First-principles data

According to RPBE//rev-vdW-DF2, the reaction Ru(C6H6)(chd)* → Ru(chd)* + C6H6* on Ru(10-11) (chd: 1,3-cyclohexadiene) (remark: this method puts whole depositions too far uphill; an adsorbate's ring lies on the surface, and has nearly left its metal) has a ΔE_rxn (species adsorbed separately) of -2.12 eV.
At the r²SCAN+rVV10 level, wz-GaN:Sr,Zr with 8.33% Sr and 8.33% Zr as percentages of all cation sites (zero stress, one Ga40Sr4Zr4N48 special quasirandom structure (SQS), single-domain) (remark: not checked against measurements) shows a stress-form piezoelectric constant (e33) of 0.92 C/m², a stress-form piezoelectric constant (e31) of -0.44 C/m², a stress-form piezoelectric constant (e15) of -0.34 C/m² and a piezoelectric stress constant e31,f of a clamped thin film of -0.76 C/m².
According to rev-vdW-DF2//r²SCAN+rVV10, Ti(NMe2)4 adsorbed on hydroxylated rutile SnO2(110), with 4.7 terminal OH and 4.7 bridging OH per nm² (coverage 0.78 per nm², reacted: TiC8H25N4 (with H from the surface, on O)) (remark: not checked against measurements; depends on the slab's thickness; other products may be lower) has a reactive adsorption energy relative to the gas-phase molecule (negative = exothermic) of -1.43 eV.
According to HSE, the S–vacancy complex (S_As–v_Ga) in CuAu-I ordered InGaAs2 (atomically ordered alloy, global-minimum geometry for each charge state q) (remark: it may have changed its form; not checked against measurements) has a (0/-1) charge transition level above the VBM at -2% biaxial strain in the (001) plane of 0.016 eV.